Within binary-encounter-Bethe (BEB) theory on G0W0 levels//ωB97X-D3(BJ), gaseous GaCl2(NH2) (name: amidodichlorogallium) (remark: not checked against measurements) is found to have a Maxwellian electron-impact ionization rate coefficient at Te = 2 eV of 2.2e-16 m³/s, a Maxwellian electron-impact ionization rate coefficient at Te = 3 eV of 2.1e-15 m³/s, a Maxwellian electron-impact ionization rate coefficient at Te = 5 eV of 1.5e-14 m³/s and a Maxwellian electron-impact ionization rate coefficient at Te = 10 eV of 8.2e-14 m³/s.

Within binary-encounter-Bethe (BEB) theory on G0W0 levels//ωB97X-D3(BJ), gaseous WCl3(OH) (name: trichloro(hydroxo)tungsten) (remark: not checked against measurements) is found to have a Maxwellian electron-impact ionization rate coefficient at Te = 2 eV of 5.2e-16 m³/s, a Maxwellian electron-impact ionization rate coefficient at Te = 3 eV of 3.9e-15 m³/s, a Maxwellian electron-impact ionization rate coefficient at Te = 5 eV of 2.5e-14 m³/s and a Maxwellian electron-impact ionization rate coefficient at Te = 10 eV of 1.3e-13 m³/s.

gaseous TiH2F2 (name: difluorodihydridotitanium) was studied in binary-encounter-Bethe (BEB) theory on G0W0 levels//ωB97X-D3(BJ) (remark: not checked against measurements), where its Maxwellian electron-impact ionization rate coefficient at Te = 2 eV equals 6.4e-17 m³/s, its Maxwellian electron-impact ionization rate coefficient at Te = 3 eV equals 7.2e-16 m³/s, its Maxwellian electron-impact ionization rate coefficient at Te = 5 eV equals 6e-15 m³/s and its Maxwellian electron-impact ionization rate coefficient at Te = 10 eV equals 3.7e-14 m³/s.

gaseous CoH(CO)2 (name: dicarbonylhydridocobalt) was studied in binary-encounter-Bethe (BEB) theory on Hartree-Fock orbitals with an ωB97M-V threshold (remark: not checked against measurements; its ionization threshold is unsure), where its Maxwellian electron-impact ionization rate coefficient at Te = 2 eV equals 3.3e-16 m³/s, its Maxwellian electron-impact ionization rate coefficient at Te = 3 eV equals 2e-15 m³/s and its Maxwellian electron-impact ionization rate coefficient at Te = 5 eV equals 1.1e-14 m³/s.

gaseous Ir(PF3)2 (name: bis(trifluorophosphine)iridium) was studied in binary-encounter-Bethe (BEB) theory on G0W0 levels//ωB97X-D3(BJ) (remark: not checked against measurements), where its Maxwellian electron-impact ionization rate coefficient at Te = 2 eV equals 7.4e-16 m³/s, its Maxwellian electron-impact ionization rate coefficient at Te = 3 eV equals 4.6e-15 m³/s, its Maxwellian electron-impact ionization rate coefficient at Te = 5 eV equals 2.5e-14 m³/s and its Maxwellian electron-impact ionization rate coefficient at Te = 10 eV equals 1.2e-13 m³/s.

gaseous HfOCl2 (name: dichlorooxohafnium) was studied in binary-encounter-Bethe (BEB) theory on G0W0 levels//ωB97X-D3(BJ) (remark: not checked against measurements), where its Maxwellian electron-impact ionization rate coefficient at Te = 2 eV equals 2.2e-16 m³/s, its Maxwellian electron-impact ionization rate coefficient at Te = 3 eV equals 2.2e-15 m³/s, its Maxwellian electron-impact ionization rate coefficient at Te = 5 eV equals 1.6e-14 m³/s and its Maxwellian electron-impact ionization rate coefficient at Te = 10 eV equals 8.8e-14 m³/s.

Within binary-encounter-Bethe (BEB) theory on G0W0 levels//ωB97X-D3(BJ), gaseous ZrCl(NH2)3 (name: triamidochlorozirconium) (remark: not checked against measurements) is found to have a Maxwellian electron-impact ionization rate coefficient at Te = 2 eV of 5.4e-16 m³/s, a Maxwellian electron-impact ionization rate coefficient at Te = 3 eV of 4.2e-15 m³/s, a Maxwellian electron-impact ionization rate coefficient at Te = 5 eV of 2.6e-14 m³/s and a Maxwellian electron-impact ionization rate coefficient at Te = 10 eV of 1.3e-13 m³/s.

Within binary-encounter-Bethe (BEB) theory on G0W0 levels//ωB97X-D3(BJ), gaseous PHBr (name: bromohydridophosphorus) (remark: not checked against measurements) is found to have a Maxwellian electron-impact ionization rate coefficient at Te = 2 eV of 3.4e-16 m³/s, a Maxwellian electron-impact ionization rate coefficient at Te = 3 eV of 2.6e-15 m³/s, a Maxwellian electron-impact ionization rate coefficient at Te = 5 eV of 1.5e-14 m³/s and a Maxwellian electron-impact ionization rate coefficient at Te = 10 eV of 7.2e-14 m³/s.